DFT results

With PBEsol, we obtain for Co at the Σ3(111)[1-10] coherent twin boundary in fcc Cu (substitutional solute on the Cu site, 6.02 atoms nm⁻²) (remark: the solute's site lies off the boundary plane) a μ(Co solute) of 1.28 Bohr magnetons.

With LDA, we obtain for Co at the (10-11)[1-210] symmetric tilt boundary in hexagonal close-packed Ru (substitutional solute on the Ru site, 1.52 atoms nm⁻²) (remark: the functionals differ on the solute's moment) a μ(Co solute) of 0.00 Bohr magnetons.

With PBEsol, we obtain for cobalt on the Al sublattice at the Σ3 (111)[1-10] symmetric tilt grain boundary in NiAl with the CsCl structure (number of solute atoms per unit GB area = 1.76 nm⁻²) a μ(Co solute) of 1.21 Bohr magnetons.